DFT results

Within HISS, the (010) facet of Hf₃Ti₂TaN₆ (C2/m) (t_film = 14.0 Å) is found to have a work function of 3.0 eV.